First-principles data

* polar orthorhombic (Pca21) ZrO2 with La on 3.12% of the cation sites, Sc on 3.12% of the cation sites and compensating vacancies on 1.56% of the O sites, stress-free, one quasi-random Zr30LaScO63 cell, uniform polarization reversal with oxygen crossing the cation planes, through Pbcm: DFT-PBEsol (remark: the same calculation in r2SCAN+rVV10 missed its lab check; real films switch at far lower fields) intrinsic coercive field from max. dE/dP along the path, forward switching 14.6 MV/cm, Ec (intrinsic, max. path slope, backward) 14.7 MV/cm
* polar orthorhombic (Pca21) HfO2 with Ce on 12.5% of the cation sites, (111) film at +2% biaxial strain, one quasi-random Hf28Ce4O64 cell, uniform polarization reversal with oxygen crossing the cation planes, through Pbcm: DFT (r2SCAN) (remark: the same calculation in r2SCAN+rVV10 missed its lab check; real films switch at far lower fields) intrinsic coercive field from max. dE/dP along the path, forward switching 17.2 MV/cm, Ec (intrinsic, max. path slope, backward) 17.2 MV/cm
* Sn-doped polar orthorhombic Hf₀.₅Zr₀.₅O₂ (Pca2₁) with Sn on 6.25% of cation sites, Hf₁₅Zr₁₅Sn₂O₆₄ SQS (one configuration), (111) film strained biaxially by -2%, collective polarization reversal with role reversal of polar and spacer layers: DFT (r2SCAN) (remark: the same calculation in r2SCAN+rVV10 missed its lab check; real films switch at far lower fields) intrinsic coercive field from max. dE/dP along the path, forward switching 9.9 MV/cm, Ec (intrinsic, max. path slope, backward) 9.3 MV/cm
* polar orthorhombic (Pca21) HfO2 with Er on 6.25% of the cation sites and compensating vacancies on 1.56% of the O sites, (001) film at +2% biaxial strain, one quasi-random Hf30Er2O63 cell, uniform polarization reversal with the polar and spacer layers swapping roles: DFT-PBEsol (remark: the same calculation in r2SCAN+rVV10 missed its lab check; probably an upper bound; real films switch at far lower fields) intrinsic coercive field from max. dE/dP along the path, forward switching 31.4 MV/cm, Ec (intrinsic, max. path slope, backward) 35.4 MV/cm
* wurtzite ZnO with Be on 8.33% of the cation sites, (0001) film at +1% biaxial strain, one quasi-random Zn44Be4O48 cell, uniform polarization reversal through the layered hexagonal structure: DFT (LDA) (remark: the same calculation in r2SCAN+rVV10 missed its lab check; real films switch at far lower fields) intrinsic coercive field from max. dE/dP along the path, forward switching 28.3 MV/cm, Ec (intrinsic, max. path slope, backward) 28.3 MV/cm
* wurtzite Al0.75Sc0.25N with Zn on 4.17% of the cation sites and Zr on 4.17% of the cation sites, stress-free, one quasi-random Al32Sc12Zr2Zn2N48 cell, uniform polarization reversal through the layered hexagonal structure: DFT (r2SCAN) (remark: the same calculation in r2SCAN+rVV10 missed its lab check; real films switch at far lower fields) intrinsic coercive field from max. dE/dP along the path, forward switching 15.2 MV/cm, Ec (intrinsic, max. path slope, backward) 14.6 MV/cm
* polar Pca2₁ phase of HfO₂ with 12.5 cat.% Cr and compensating vacancies on 3.12% of O sites, σ = 0, Hf₂₈Cr₄O₆₂ SQS (one configuration), homogeneous P reversal through Pbcm, O anions traversing the metal planes: r2SCAN+rVV10 (remark: this method missed its lab check; includes an atom's hop to another site; real films switch at far lower fields) intrinsic coercive field from max. dE/dP along the path, forward switching 23.0 MV/cm, Ec (intrinsic, max. path slope, backward) 24.1 MV/cm
* polar orthorhombic (Pca21) HfO2 with Si on 6.25% of the cation sites and Sn on 6.25% of the cation sites, stress-free, one quasi-random Hf28Si2Sn2O64 cell, uniform polarization reversal through the tetragonal structure: DFT (LDA) (remark: the same calculation in r2SCAN+rVV10 missed its lab check; the polar phase is strongly distorted; the tetragonal structure is distorted; real films switch at far lower fields) intrinsic coercive field from max. dE/dP along the path, forward switching 11.0 MV/cm, Ec (intrinsic, max. path slope, backward) 10.9 MV/cm
* polar orthorhombic (Pca21) ZrO2 with Zn on 3.12% of the cation sites and compensating vacancies on 1.56% of the O sites, (001) film at 0% biaxial strain, one quasi-random Zr31ZnO63 cell, uniform polarization reversal through the tetragonal structure: DFT (r2SCAN) (remark: the same calculation in r2SCAN+rVV10 missed its lab check; real films switch at far lower fields) intrinsic coercive field from max. dE/dP along the path, forward switching 8.0 MV/cm, Ec (intrinsic, max. path slope, backward) 6.3 MV/cm
* Ge-doped polar orthorhombic Hf₀.₇₅Zr₀.₂₅O₂ (Pca2₁) with Ge on 6.25% of cation sites, σ = 0, Hf₂₃Zr₇Ge₂O₆₄ SQS (one configuration), homogeneous P reversal through Pbcm, O anions traversing the metal planes: r2SCAN+rVV10 (remark: this method missed its lab check; real films switch at far lower fields) intrinsic coercive field from max. dE/dP along the path, forward switching 18.6 MV/cm, Ec (intrinsic, max. path slope, backward) 18.7 MV/cm
* cation-codoped polar orthorhombic Hf₀.₅Zr₀.₅O₂ containing La (6.25% of cation sites) and Ta (6.25% of cation sites), Hf₁₄Zr₁₄La₂Ta₂O₆₄ SQS (one configuration), (001) film strained biaxially by 0%, collective polarization reversal with role reversal of polar and spacer layers: r2SCAN+rVV10 (remark: this method missed its lab check; real films switch at far lower fields) intrinsic coercive field from max. dE/dP along the path, forward switching 10.3 MV/cm, Ec (intrinsic, max. path slope, backward) 10.1 MV/cm
* substoichiometric polar Pca2_1 HfO₂ with uncompensated oxygen vacancies occupying 1.56% of the O sublattice, Hf₃₂O₆₃ supercell of a (001) film at 0% biaxial strain, uniform switching path through Pbcm with oxygen crossing the cation planes: r2SCAN+rVV10 (remark: this method missed its lab check; real films switch at far lower fields) intrinsic coercive field from max. dE/dP along the path, forward switching 17.2 MV/cm, Ec (intrinsic, max. path slope, backward) 17.2 MV/cm
* Sr and Si co-doped wurtzite AlN (4.17% and 4.17% of cation sites, respectively), fully relaxed, one Al₄₄Sr₂Si₂N₄₈ SQS, uniform switching through the layered hexagonal (P6_3/mmc) structure: DFT-PBEsol (remark: the same calculation in r2SCAN+rVV10 missed its lab check; real films switch at far lower fields) intrinsic coercive field from max. dE/dP along the path, forward switching 31.0 MV/cm, Ec (intrinsic, max. path slope, backward) 31.8 MV/cm
* Ce-doped polar orthorhombic ZrO₂ (Pca2₁) with Ce on 12.5% of cation sites, Zr₂₈Ce₄O₆₄ SQS (one configuration), (001) film strained biaxially by 0%, collective polarization reversal with role reversal of polar and spacer layers: DFT-PBEsol (remark: the same calculation in r2SCAN+rVV10 missed its lab check; real films switch at far lower fields) intrinsic coercive field from max. dE/dP along the path, forward switching 6.3 MV/cm, Ec (intrinsic, max. path slope, backward) 5.6 MV/cm
* polar orthorhombic (Pca21) HfO2 with Tb on 12.5% of the cation sites and compensating vacancies on 3.12% of the O sites, stress-free, one quasi-random Hf28Tb4O62 cell, uniform polarization reversal with oxygen crossing the cation planes, through Pbcm: DFT (r2SCAN) (remark: the same calculation in r2SCAN+rVV10 missed its lab check; real films switch at far lower fields) intrinsic coercive field from max. dE/dP along the path, forward switching 23.1 MV/cm, Ec (intrinsic, max. path slope, backward) 30.9 MV/cm
* polar Pca2₁ phase of HfO₂ with 12.5 cat.% Y and compensating vacancies on 3.12% of O sites, Hf₂₈Y₄O₆₂ SQS (one configuration), (001) film strained biaxially by +2%, collective polarization reversal with role reversal of polar and spacer layers: DFT (LDA) (remark: the same calculation in r2SCAN+rVV10 missed its lab check; real films switch at far lower fields) intrinsic coercive field from max. dE/dP along the path, forward switching 19.3 MV/cm, Ec (intrinsic, max. path slope, backward) 5.2 MV/cm
* wurtzite GaN with Mg on 16.7% of the cation sites and Zr on 16.7% of the cation sites, (0001) film at +2% biaxial strain, one quasi-random Ga32Mg8Zr8N48 cell, uniform polarization reversal through the layered hexagonal structure: DFT-PBEsol (remark: the same calculation in r2SCAN+rVV10 missed its lab check; real films switch at far lower fields) intrinsic coercive field from max. dE/dP along the path, forward switching 19.3 MV/cm, Ec (intrinsic, max. path slope, backward) 19.3 MV/cm
* cation-codoped polar orthorhombic Hf₀.₅Zr₀.₅O₂ containing Al (6.25% of cation sites) and Ta (6.25% of cation sites), film orientation (001), biaxial strain 0%, one Hf₁₄Zr₁₄Al₂Ta₂O₆₄ SQS, switching path: uniform, via tetragonal: r2SCAN+rVV10 (remark: this method missed its lab check; the tetragonal structure is distorted; real films switch at far lower fields) intrinsic coercive field from max. dE/dP along the path, forward switching 10.4 MV/cm, Ec (intrinsic, max. path slope, backward) 11.8 MV/cm
* polar orthorhombic (Pca21) HfO2 with Y on 6.25% of the cation sites and V on 6.25% of the cation sites, stress-free, one quasi-random Hf28Y2V2O64 cell, uniform polarization reversal with the polar and spacer layers swapping roles: DFT-PBEsol (remark: the same calculation in r2SCAN+rVV10 missed its lab check; another path to the same state is lower; real films switch at far lower fields) intrinsic coercive field from max. dE/dP along the path, forward switching 11.0 MV/cm, Ec (intrinsic, max. path slope, backward) 10.8 MV/cm
* polar orthorhombic (Pca21) ZrO2 with Be on 3.12% of the cation sites and compensating vacancies on 1.56% of the O sites, (001) film at +2% biaxial strain, one quasi-random Zr31BeO63 cell, uniform polarization reversal with the polar and spacer layers swapping roles: DFT-PBEsol (remark: the same calculation in r2SCAN+rVV10 missed its lab check; real films switch at far lower fields) intrinsic coercive field from max. dE/dP along the path, forward switching 42.2 MV/cm, Ec (intrinsic, max. path slope, backward) 23.2 MV/cm
* magnesium-doped wurtzite ZnS (16.7% of cation sites), fully relaxed, one Zn₄₀Mg₈S₄₈ SQS, uniform switching through the layered hexagonal (P6_3/mmc) structure: DFT-PBEsol (remark: the same calculation in r2SCAN+rVV10 missed its lab check; real films switch at far lower fields) intrinsic coercive field from max. dE/dP along the path, forward switching 34.6 MV/cm, Ec (intrinsic, max. path slope, backward) 34.6 MV/cm
* polar Pca2₁ phase of HfO₂ with 12.5 cat.% Sc and compensating vacancies on 3.12% of O sites, Hf₂₈Sc₄O₆₂ SQS (one configuration), (111) film strained biaxially by 0%, collective polarization reversal with role reversal of polar and spacer layers: DFT-PBEsol (remark: the same calculation in r2SCAN+rVV10 missed its lab check; real films switch at far lower fields) intrinsic coercive field from max. dE/dP along the path, forward switching 11.3 MV/cm, Ec (intrinsic, max. path slope, backward) 11.8 MV/cm
* ferroelectric orthorhombic ZrO₂ (space group Pca21) with 3.12% of the anion sites occupied by Se, polar–spacer layer exchange pathway, uniform ferroelectric switching in a Zr₃₂O₆₂Se₂ supercell at zero stress: DFT (LDA) (remark: the same calculation in r2SCAN+rVV10 missed its lab check; real films switch at far lower fields) intrinsic coercive field from max. dE/dP along the path, forward switching 14.6 MV/cm, Ec (intrinsic, max. path slope, backward) 9.5 MV/cm